First-principles data

compound, space group, system, functional, remark, result
RuO4, C2/c, -1.5% uniaxial strain along [100], r2SCAN+D3(BJ), -, median energy of optical transitions 4.672 eV; E(ε) − E(0) 0.459 meV per atom; σ_uniaxial (tensile > 0) -0.461 GPa
MnSiAl2, "I4/mmm, #139", -, DFT (LDA), doubtful; without LO-TO splitting, highest optical phonon frequency at Γ 431 cm⁻¹